First-principles data

With DFT (LDA), we obtain for Cu1 Ga3 Ta2 in P6$_3$/mmc, no. 194 (compare: mixture) a DFT-LDA atomic volume of 14.07 Å^3/atom and a LDA formation energy of -0.276 eV per atom.